First-principles data

## single Ru adatom on Ta(110) with Co in a quarter of its top layer
RPBE results
remark: the same calculation in r2SCAN+rVV10 missed its lab check on metal adatoms; the adatom is metastable, as it's lower once it enters or rearranges the surface; it's partly embedded in the top layer; the slab's magnetism may be an artefact; the added element's arrangement is assumed
adatom binding energy relative to the free atom (negative = bound): -6.035 eV

## the first transition state in the aqueous cleavage of the Zn-O bond of Zn(OH)(H2O)2-OSn(OH)3 (a cluster model of an oxide of In, Ga, Zn or Sn, such as IGZO or ITO) by F⁻, 3 further explicit waters, etchant at 1 mol/L, a path on which the metal first binds the new group; at this point: Zn-F forms
B3LYP-D4/C-PCM results
magnitude of the imaginary frequency ν‡: 119 cm^-1
angle between the incoming and leaving groups at the reaction center: 81 deg

## α-cristobalite SiO2(101) slab with single (Q3) silanols at a coverage of 4.9 nm⁻², Sb atom (in C10H28GeO2SbSi2; bonded to 2 Si and Ge) of the adsorbed product of the step O-Ge(OEt)3* + Sb(SiMe3)3 → O-Ge(OEt)2(Sb(SiMe3)2)* + SiMe3(OEt) (earlier: Ge(OEt)4 binds at O-H and loses OEt as EtOH), surface coverage 0.61 nm⁻²
PBEsol ΔSCF on r2SCAN+rVV10 geometries results
remark: not checked against measurements; the product may have lower forms; less sure, as electrons probably drifted into a level that the hole pulls down
core-level Sb 3d5/2 binding-energy shift (relative to Sb bonded to 3 Si in gaseous Sb(SiMe3)3): 1.01 eV

## hydroxylated (111)-oriented slab of bixbyite Y2O3 with 3.1 bridged OH groups per nm², Cl atom (in Cl3Hf; bonded to Hf, and to Y of the surface; one of 2 alike) of reacted HfCl4 (split into Cl3Hf (on O and Y) and Cl (on Y)), surface coverage 0.52 nm⁻²
PBEsol ΔSCF on r2SCAN+rVV10 geometries results
remark: its lab check passed, but had no case like this; other products may be lower
E_B(Cl 2p3/2) (adsorbate-free surface E_vac = 0, calibrated to one experimental line): 202.16 eV

## In4AsP3 [P-43m, cubic], interstitial Pt atom, ordered phase of the alloy, optimal growth conditions for incorporation, Pt chemical potential -1.37 eV relative to its elemental reference
r2SCAN+rVV10 with HSE06 band edges results
remark: a lower state may be missing; not checked against measurements
charge-state +2 formation energy (E_F at the VB maximum): 2.43 eV
charge-state +1 formation energy (E_F at the VB maximum): 2.41 eV
charge-state 0 formation energy (E_F at the VB maximum): 2.76 eV
charge-state -1 formation energy (E_F at the VB maximum): 4.90 eV
defect formation energy at mid-gap: 2.76 eV

## non-crystalline In-Zn oxide of metal composition In:Zn = 1:3, Zn atom (bonded to 4 O; 3.16 Å from the defect) at an O vacancy with one H 2.5 Å away (charge -1; as H on metal; the missing O was bonded to 1 In and 3 Zn; the metals nearest to the vacant site are Zn at 1.5 Å, Zn at 1.7 Å, In at 2.1 Å, Zn at 2.1 Å and Zn at 3.1 Å)
r2SCAN meta-GGA results
remark: not checked against measurements; a learned potential made the glass; it may ionize in a larger cell; metals trap two of the electrons, and in HSE06 such forms are almost never as stable as charge +1; without the cell's charged background, about 0.2 eV higher per unit of positive charge; with the core hole its sign may differ
initial-state zinc 1s core-electron binding energy minus its mean value in the film without defects: -0.07 eV
Zn 1s BE shift (initial state only, same atom, defective minus pristine): -0.05 eV

## the reaction CH3CHCH2* → CH3CCH2* + H* on Hf/N-terminated HfN(100)
r2SCAN+rVV10//rev-vdW-DF2 results
remark: the same calculation in rev-vdW-DF2 missed its lab check
energy barrier for the surface reaction from the adsorbed initial state: 0.99 eV
transition-state energy relative to the gas-phase reactant: -0.42 eV

## non-crystalline Ga-Zn oxide of metal composition Ga:Zn = 5:1, O atom (neighbours Ga at 1.83 Å (which has 4 O), Ga at 1.84 Å (4 O), Ga at 1.91 Å (4 O)), non-defective cell, melt-quench realization 5, spectrum broadened by 1 eV, photon energies calibrated using the experimental ZnO peak
r2SCAN with half a core hole results
remark: not checked against measurements; a learned potential made the glass
oxygen K-edge photoabsorption cross section at peak 1 of 2: 0.72 Mb
peak absorption cross section at the oxygen K edge (2nd peak out of 2): 1.37 Mb

## the gas-phase ligand exchange HfH2I2 + SiH4 → HfH3I + SiH3I
PBE0-D3(BJ)//ωB97X-D3(BJ) results
remark: not checked against measurements
enthalpy change of the reaction at 298 K: 125.6 kJ mol⁻¹

## zinc-blende SiGe [F-43m, cubic], Au at the Si position, an ordered alloy, charge +1, spin 1, about C1 symmetry, nucleus: Ge with 3 Si at 2.38 to 2.42 Å and 1 Au at 2.50 Å, 2.5 Å from the atom with the most spin
DD-PBE0 on HSE06 geometries results
remark: the ground state is unsure; the isotropic part lacks core polarization
isotropic ⁷³Ge hyperfine constant: -9.47 MHz
⁷³Ge dipolar hyperfine constant T (A∥ = a_iso + 2T): -4.20 MHz

## cleavage of the Si(OH)2-O Si-O bond in ring Si(OH)2O(SiH2O) (strained-SiO2 cluster model) by HF in the presence of H3PO4, in water, 3 extra explicit H2O, [preassociated etchant] = 1 M, associative mechanism
r2SCAN-D4/SMD//B3LYP-D4 results
remark: this method missed its lab check; the change with temperature is unreliable
base-10 logarithm of the per-bond Eyring rate in s⁻¹ at 80 °C and a pre-associated etchant concentration of 1 mol L⁻¹: 9.3
base-10 logarithm of the per-bond Eyring rate in s⁻¹ at 160 °C and a pre-associated etchant concentration of 1 mol L⁻¹: 8.1

## subsurface H interstitial at the Rh(211) stepped surface, adsorbate density 15.5 H nm⁻² (11/cell), lowest-energy position of the weakest-bound atom for depths from 2.15 to 4.3 Å, remaining adsorbates on the surface
rev-vdW-DF2 results
H local vibrational mode (LVM) frequency, lowest of three, host frozen: 588 cm^-1
H vibrational frequency (second highest of three modes, frozen lattice): 597 cm^-1
frozen-host frequency of the hardest of the three vibrational modes of the hydrogen atom: 619 cm^-1

## bare TiN(111), ending in Ti, recoil ejection of Ti from the surface, kick along the outward normal to the Ti atom, which has 3 Ti-N bonds to the surface and is outermost, 0.93 nm² cell at 0 K, one trajectory after a recoil of 7.34 eV
r2SCAN molecular dynamics results
potential energy gained by the system at time 9.78 fs: 1.03 eV
potential energy gained by the system at time 21.21 fs: 2.52 eV
potential energy gained by the system at time 34.05 fs: 3.23 eV
potential energy gained by the system at time 45.49 fs: 3.51 eV
potential energy gained by the system at time 60.27 fs: 4.12 eV
potential energy gained by the system at time 73.88 fs: 4.79 eV

## TaN [P-62m], Os migration by the vacancy mechanism, on Ta's site, paired with a vacancy of Ta
r2SCAN meta-GGA results
remark: not checked against measurements; activation energies built on it missed their lab check
activation energy for migration in the [001] direction: 3.64 eV
E_m (3D), upper bound: 5.10 eV
E_saddle,max (solute hops) − E_min (solute–vacancy pair): 2.29 eV

## clean amorphous HfO2 after replacing O with 2 Cl at 0.8 nm⁻², recoil ejection of HfCl from the surface, single trajectory, E_recoil = 20.46 eV, HfCl with its bridging ligands kicked collectively along the outward normal, 5 Hf–O + 1 Cl–Hf bonds to the surface, Hf depth 1.50 Å below the top atom, cell area 1.19 nm², 0 K, leaving fragment = kicked atoms + ligands still attached − any lost
r2SCAN molecular dynamics results
remark: a learned potential made the glass
rise of the departing fragment at 13.7 fs: 0.58 Å
rise of the departing fragment at 25.08 fs: 1.02 Å
rise of the departing fragment at 39.47 fs: 1.54 Å
rise of the departing fragment at 53.89 fs: 2.02 Å
rise of the departing fragment at 69.73 fs: 2.52 Å
rise of the departing fragment at 89.2 fs: 3.05 Å

## germanium dangling bond with two Ge neighbors and one O neighbor, near the interface between Ge(001) and SiO2, 0.6 Å into the Ge from interface 1, total charge +1, reaction: Ge-H → bare Ge + H in a nearby bond
HSE06 + transition-state theory with a kT/h prefactor results
remark: one path at one site in one model; a carrier stays in the bands, so the reacting atoms have another charge; not checked against measurements
log10(k_forward [s⁻¹]), ZPE included, at 125 °C: -10.0
log10(k_forward [s⁻¹]), ZPE included, at 400 °C: -0.4
log10 k_r (s⁻¹, ZPE-corrected, T = 125 °C): 6.1
log10 k_r (s⁻¹, ZPE-corrected, T = 400 °C): 9.1

## non-crystalline In-Zn oxide of metal composition In:Zn = 2:1, O atom (bonded to 3 In and 1 Zn; 3.38 Å from the defect) at an O vacancy (charge +2; the missing O was bonded to 3 In; nearest metals In at 2.0 Å, In at 2.0 Å, In at 2.2 Å, In at 3.4 Å and In at 3.4 Å)
r2SCAN meta-GGA results
remark: such values missed their lab check; a learned potential made the glass
electric quadrupole coupling constant C_Q of the O-17 nucleus: 4.82 MHz
EFG asymmetry parameter η: 0.40

## gaseous AlCl(OH2), name: aquachloroaluminium
binary-encounter-Bethe (BEB) theory on Hartree-Fock orbitals with an ωB97M-V threshold results
remark: this method missed its lab check
maximum total electron-impact ionization cross section: 9.10 Å²

## substitutional Mo–V_Al pair diffusion along the Σ3 (111)[1-10] symmetric tilt grain boundary in CsCl-type IrAl
r2SCAN meta-GGA results
remark: not checked against measurements; not relaxed in its magnetic state
minimum migration barrier over directions, relative to the bulk value: -1.62 eV
migration barrier in the easiest direction minus the bulk's, plus the segregation energy: -2.40 eV

## V2AlC [P6_3/mmc, hexagonal], V_C–Cl complex, Cl uptake from HCl with H2 evolution, at a site bordered by 6 V, counting the cost of creating the vacancy by moving one C to its elemental phase
PBEsol on rescaled r2SCAN geometries results
remark: not checked against measurements
solution energy E_sol excluding zero-point energy: 4.27 eV
E_sol incl. r2SCAN ZPE: 4.30 eV

## reaction Ni(CH2CHCH2)(Cp)* → Ni(CH2CCH2)(Cp)* + H* on Si-terminated NiSi2(111) precovered with 5.2 CH3 per nm², slab cell with a surface area of 1.15 nm²
optB88-vdW//rev-vdW-DF2 results
remark: the same calculation in rev-vdW-DF2 missed its lab check on clean surfaces' barriers; DFT didn't follow the whole path
energy barrier for the surface reaction from the adsorbed initial state: 1.87 eV
transition-state energy relative to the gas-phase reactant: 0.97 eV

## Co-site Ti at the Σ11 symmetric tilt grain boundary with (113) boundary plane and [1-10] tilt axis in fluorite CoSi2, Γ = 1/0.94 atoms/nm²
r2SCAN meta-GGA results
remark: not checked against measurements; the host has moments that may be an artifact; the fracture surfaces are metastable
free-surface segregation energy from its most stable form, off the lattice sites beside an empty Co site, in bulk CoSi2 (negative if bound) (solute left where the cleavage finds it): -1.94 eV

## oxygen interstitial near the heterointerface of an amorphous HfO2 film on amorphous Al2O3, 0.9 Å into the amorphous HfO2 from interface 1, bonded to 1 Hf + 1 O at charge +2, bonded to 2 Al + 1 Hf at charge -2
HSE06 hybrid DFT results
remark: one site in one model; includes a wider rearrangement of the stack; not converged with the cell's size; this method missed its lab check
(+2/+1) charge transition level above the VBM of amorphous HfO2: 1.02 eV
trap depth below the conduction band of amorphous HfO2, +2/+1 transition: 4.54 eV
(+2/+1) charge transition level above the VBM of amorphous Al2O3: 1.17 eV
trap depth below the conduction band of amorphous Al2O3, +2/+1 transition: 4.27 eV
(+1/0) charge transition level above the VBM of amorphous HfO2: 1.64 eV
trap depth below the conduction band of amorphous HfO2, +1/0 transition: 3.91 eV

## F-bearing fluorinated hexagonal La2O3(0001), restructured, after 6.7 HF/nm² have adsorbed, removal of one surface atom as LaF3(g), 1.20 nm² slab cell
HSE06//r2SCAN+rVV10 results
remark: not checked against measurements; a rebuilt layer, which a real surface needn't reach; an upper bound
energy required for removal at the least strongly held site found, any ligands being taken from the surface: 4.33 eV

## Al2O3 on In0.5Ga0.5As(001) with As termination, As atom (bonded to 1 As at 2.44 Å, 1 Al at 2.46 Å, 1 Ga at 2.60 Å and 1 In at 2.70 Å; 4.3 Å from the defect's centre; 1.2 Å into the In0.5Ga0.5As from the interface) at a regular As-As bond with added 2 H (charge +2; 1.1 Å into the In0.5Ga0.5As from the interface) in a stack
r2SCAN ΔSCF on HSE06 geometries results
remark: atoms' shifts narrowly missed their lab check; one small model of the interface; the alloy is an ordered stand-in; atoms move off their sites
ΔE_B(As 3d) relative to the same atom in the defect-free system: 1.56 eV

## HfAl [Cmcm, orthorhombic], Al monovacancy paired with an interstitial N atom, in a hole beside the vacant site
DFT (PBEsol) results
remark: not checked against measurements
formation energy relative to that of off-center N on Al's site: -0.35 eV

## Sn-O bond breaking by H2O in the water-solvated Sn(OH)F2-OSn(OH)3 cluster model of SnO2, microsolvated by 3 additional waters, hydrolysis in pure water
ωB97M-V/SMD//B3LYP-D4 results
remark: this method missed its lab check; the metal has fewer neighbors than in many solids, so may react far more easily than its film; the metal may hold too few waters; ωB97M-V's barriers on metals are below measured ones; forms with a further bridge, which can be much lower, were left out
electronic part (gas phase) of the Gibbs activation barrier at 25 °C: 71.5 kJ mol⁻¹
continuum solvation component of the Gibbs free energy barrier at 25 °C: -18.7 kJ mol⁻¹
ZPE contribution to ΔG‡ at 25 °C: -1.4 kJ mol⁻¹
ΔH‡_thermal (25 °C, excl. ZPE): -0.6 kJ mol⁻¹
−TΔS‡ at 25 °C: 0.6 kJ mol⁻¹

## AlAs [F-43m, cubic], Fe_Al at the Al core of the 90° Shockley partial dislocation, Burgers vector 1/6⟨112⟩, line along ⟨110⟩, glide plane (111), core structure: glide set, with the double-period reconstruction, one defect per 16.1 Å of line
r2SCAN meta-GGA results
remark: this method missed its lab check in Si; includes the potential of a charged line, which depends on the cell
defect–dislocation binding energy at midgap E_F, q = +1 at the core and q = -1 in the bulk, positive for attraction: 0.87 eV
binding energy to the dislocation in charge state -1 (positive = attractive): 0.04 eV

## the reaction HCOOH* → HCO* + OH* on Ir(211) precovered with 1.6 (Cp) per nm², 1.82 nm² cell
RPBE//rev-vdW-DF2 results
remark: the clean surface's cell may differ in width
TS energy shift, covered minus clean surface, gas-referenced: 0.08 eV

## polar orthorhombic (Pca21) ZrO2 with Ti on 12.5% of the cation sites, film orientation (111), biaxial strain -2%, one Zr28Ti4O64 SQS, switching path: uniform, polar ↔ spacer layer swap
r2SCAN+rVV10 results
remark: not checked against measurements
polarization switching barrier: 32.2 meV per formula unit
energy offset of the reversed-polarization state from the starting state, without dopant migration: -0.4 meV per formula unit
spontaneous polarisation along c, taken as half the switched charge: 59.7 μC cm⁻²
out-of-plane spontaneous polarization: 35.6 μC cm⁻²

## non-crystalline In-Zn oxide of metal composition In:Zn = 1:2, O atom (bonded to 1 In and 3 Zn; 2.99 Å from the defect) at an O vacancy holding two H (charge +2; as one H on metal and a hydroxyl; the missing O was bonded to 2 In and 2 Zn; nearest metals Zn at 1.9 Å, In at 2.4 Å, Zn at 2.7 Å, In at 2.7 Å and Zn at 3.1 Å)
LAK on r2SCAN geometries results
remark: such values missed their lab check; a learned potential made the glass
electric quadrupole coupling constant C_Q of the O-17 nucleus: -3.47 MHz

## rutile GeO2, Si at the Ge position paired with As at the Ge position, most stable configuration of each charge state
HSE06 hybrid DFT results
remark: its two charges lie on unlike sites or axes; not checked against measurements
E(-1/+1) - E_VBM: 3.56 eV
linear pressure coefficient of ε(+1/-1) − E_VBM: 35 meV/GPa
pressure derivative of the (+1/-1) level depth below the conduction-band minimum: 18 meV/GPa